DFT results

A surface Cu atom (bonded to 9 Cu, and to P of the adsorbate; 0.1 Å above the adsorbate-free surface's top heavy atom) beside intact adsorbed PH3 on bare Cu(111) (coverage 1.14 per nm²) was studied in RPBE ΔSCF on r²SCAN+rVV10 geometries (remark: its lab check passed, but had no case like this), where its Cu 2p3/2 binding energy (referenced to the Fermi level, calibrated to one measured line) equals 933.18 eV and its ΔBE(Cu 2p3/2) vs. the substrate peak equals 0.37 eV.